Calculated properties

formula, symmetry, theory, B_0 [GPa]
Sr2CoO2ClI, I4mm, PET-OMat-S (machine-learned potential), 35
BeSe2, "Pnnm, orthorhombic", PBEsol, 77
BeCd3S4, P-43m, vdW-DF2, 55
Ga7N3As4, "R3m, rhombohedral", MACE-MPA-0 (machine-learned potential), 80
AgNi2Sc3, "P4/mmm, tetragonal", PBEsol, 108
IrKS2, "P-3m1, trigonal", MACE-MPA-0+D3(BJ) (machine-learned potential), 71
Al4Ga4P5As3, "Pmm2, orthorhombic", SevenNet-0 (machine-learned potential), 75
Ga2Cu3Au3, "Pmmm, orthorhombic", PBEsol, 152